First-principles data

formula & case & functional & remark & z of the mobile cation relative to the layer's middle [angstrom] \\
\hline
CuInP$_{2}$S$_{6}$-type monolayer of CuLaP$_{2}$S$_{6}$ & relaxed from a polar start, dipole pointing down & PBEsol & the same calculation in r2SCAN+rVV10 missed its lab check; another form is lower than the polar one & 1.277 \\
CuInP$_{2}$S$_{6}$-type monolayer of CuSbP$_{2}$Se$_{6}$ & relaxed from a polar start, dipole pointing up & r2SCAN+rVV10 & this method missed its lab check; another form is lower than the polar one & 1.272 \\